We ran r²SCAN+rVV10 on a surface Ni atom (bonded to 4 Si, and to Cl of the adsorbate; 0.1 Å above the adsorbate-free surface's top heavy atom) beside reacted Si2Cl6 (split into Cl4Si2 (on Ni and Si) and 2 × Cl (on Si)) on clean NiSi(010) surface (indexed in Pnma with b as the shortest axis) (at a coverage of 0.89/nm²) (remark: the thin slab distorts; the surface is metastable, as it has a lower form; other products may be lower) and found that its minimum bond distance r_min(Ni–Si) is 2.23 Å, its longest Ni–Si bond length is 2.35 Å and its nickel–chlorine bond distance to the adsorbate is 2.54 Å.